DFT results

compound	space group	system	functional	thermopower at 300 K for a doping level of 1e+18 cm⁻³ [uV/K]	thermopower at 300 K for a doping level of 1e+19 cm⁻³ [uV/K]	thermopower at 300 K for a doping level of 1e+20 cm⁻³ [uV/K]	thermopower at 300 K for a doping level of 1e+21 cm⁻³ [uV/K]
KBrF6	R-3m, rhombohedral	holes	HSE06+SOC	699	501	306	133